cubic BaZn(211) surface in Pm-3m by r2SCAN -> E_surf 0.48 J m⁻²
GdCuSb2 in P4/nmm, (113) surface by r2SCAN -> E_surf 0.84 J m⁻²